Crystal & Space group & System & Functional & Calculated smallest direct gap [eV] \\
\hline
Sn₂Si₅C & No. 82 & biaxial ε∥ = +2.4%, (001) plane & DFT-HSE06 & 0.714 \\